DFT results

## rhombohedral ZrNbC2 in R-3m, no. 166, (10-11) facet, Zr-terminated, with C beneath
r²SCAN results
work function φ: 3.00 eV

## modified spinel magnesium orthosilicate, vacant Si site (Va_Si)
r2SCAN with HSE06 band edges results
remark: further charges may be stable
unpaired-electron count n_unp at a net charge of +2: 0.00
unpaired-electron count n_unp at a net charge of +1: 1
unpaired-electron count n_unp at a net charge of 0: 0.00
unpaired-electron count n_unp at a net charge of -3: 1
unpaired-electron count n_unp at a net charge of -4: 0.00

## GaMoF6 in R-3, (0001) surface, ending in half a plane of Ga over 3 F, from the bulk band edges
HSE results
E_vac − E_VBM: 7.26 eV

## CuIn0.5Ga0.5Se2 in I-42d, random alloy
r²SCAN results
formation enthalpy: -0.56 eV/atom

## hexagonal La2O3 in P-3m1, Si on La's site next to Zr on La's site
HSE results
metastable (2+/+) CTL above the VBM: 4.78 eV
metastable (2+/+) CTL below the CBM: 0.52 eV

## monoclinic Sr3Al2As4 in C2/c, no. 15, (001) facet, terminated by half a layer of Sr, with AlAs beneath
r2SCAN+rVV10 results
mean specific surface energy: 0.77 J/m²
E − E_VBM of occupied surface states: 0.29 eV
directionally averaged mean tensile surface stress f: 0.2 N/m

## monoclinic RbTmP4O12 in P21/c, no. 14, O interstitial (O_i)
HSE results
remark: 4f levels left out
(2+/+) CTL above the VBM: 0.39 eV
(2+/+) CTL below the CBM: 7.19 eV
(+/0) CTL above the VBM: 1.53 eV
(+/0) CTL below the CBM: 6.05 eV
(0/2-) CTL above the VBM: 2.77 eV
(0/2-) CTL below the CBM: 4.81 eV

## cubic Sr6Mg23 in Fm-3m, no. 225, (110) facet, terminated by 2 Sr, with half a layer of Mg and 2 Mg beneath
r²SCAN results
outward shift δz of outer Sr atoms with respect to mid-slab: -0.04 Å

## tetragonal SrCo2Ge2 in I4/mmm, no. 139, neutral vacant Ge site (Va_Ge), Ge-rich
r²SCAN results
defect formation energy (no ionic relaxation): 3.15 eV
total moment difference (final − initial): 0.0 μB

## alpha-alumina, vacancy-Zn pair (Va_O–Zn_Al)
HSE results
Eb (isolated defects minus complex) for Fermi level at the valence band maximum: 0.24 eV
Eb (isolated defects minus complex) for Fermi level in the middle of the gap: 1.32 eV
Eb (isolated defects minus complex) for Fermi level at the conduction band minimum: 0.88 eV
Eb (isolated defects minus complex) for neutral pair from neutral constituents: 4.27 eV

## monoclinic Ge3SeS2 in P21/m, no. 11, vanadium substituting for Ge, site 2e at 0.26 0.25 0.49
r2SCAN+rVV10 with HSE06 band edges results
remark: further charges may be stable
(0/2-) CTL above the VBM: 0.62 eV
(0/2-) CTL below the CBM: 0.27 eV

## 4H-silicon carbide in P63mc, no. 186, silicon divacancy (Va_Si–Va_Si)
HSE results
remark: v_Si–v_Si(-3) can rearrange into a lower defect; the host may rearrange around v_Si–v_Si(-3); another spin is within 0.1 eV
total magnetic moment in charge state -3: 5 μB

## beta-strontium disilicide in I41/amd, no. 141, (101) facet, Sr-terminated, with Si beneath
r²SCAN results
specific surface energy: 0.77 J/m²

## tetragonal CdZnS2 in P-4m2, no. 115, vacant S site (Va_S)
DD-RSH-CAM results
remark: further charges may be stable
(2+/0) CTL above the VBM: 1.64 eV
(2+/0) CTL below the CBM: 1.51 eV

## alpha-quartz silica in P3221, no. 154, C-C pair (C_O–C_O)
PBE0 results
(0/-) CTL above the VBM: 6.31 eV

## orthorhombic CaLaCuSe2S in Cmcm, no. 63, (130) facet, Cu-terminated, with CaS beneath, from the bulk band edges
HSE results
E_vac − E_VBM: 4.78 eV

## theta-copper dialuminide in I4/mcm, no. 140, dilute Si dopant
r²SCAN results
remark: it replaces Cu
enthalpy of dissolution per solute atom at saturation: 0.47 eV
solute-induced volume change: 4.1 Å³ per solute atom

## tetragonal Ti2Pd2AlSb in I-42d, no. 122, As substituting for Sb (As_Sb), in the growth that favours it most
r2SCAN with HSE06 band edges results
defect formation energy of the 0 charge state for EF at the valence band edge: 1.40 eV

## CoGeTe in Pbca, Se on Te's site, in the growth that favours it most
r2SCAN with HSE06 band edges results
defect formation energy of the 0 charge state for EF at the valence band edge: 0.24 eV

## trigonal Ca2GeBr6 in P-31m, no. 162
r2SCAN+rVV10 results
formation energy relative to the convex hull: 6 meV per atom
crystal binding energy relative to isolated atoms: 3.65 eV/atom
crystal density: 3.74 g cm⁻³

## cubic Mg6ZrO8 in Fm-3m, no. 225, Zr-on-Mg antisite defect (Zr_Mg)
HSE results
remark: The perfect crystal gains by a distortion that a defect or a carrier set off in another calculation, so it is probably unstable at 0 K, and these numbers are for the undistorted form
(2+/+) CTL above the VBM: 4.54 eV
(2+/+) CTL below the CBM: 1.67 eV
(+/0) CTL above the VBM: 4.90 eV
(+/0) CTL below the CBM: 1.31 eV
(0/-) CTL above the VBM: 5.49 eV
(0/-) CTL below the CBM: 0.73 eV

## orthorhombic TlSnPS4 in Pna21, no. 33, (100) facet, terminated by 2 S, with P beneath
r2SCAN+rVV10 results
specific surface energy: 0.31 J/m²

## hexagonal Sm2Fe12P7 in P-6, no. 174, neutral vacant Sm site (Va_Sm), site 1d at 1/3 2/3 0.5, Sm-rich
r²SCAN results
energy of formation: 3.26 eV

## tetragonal Ba4CaMg in P4/mmm, no. 123, (101) facet, Ba-terminated, with Ba and CaMg beneath
r²SCAN results
specific surface energy: 0.42 J/m²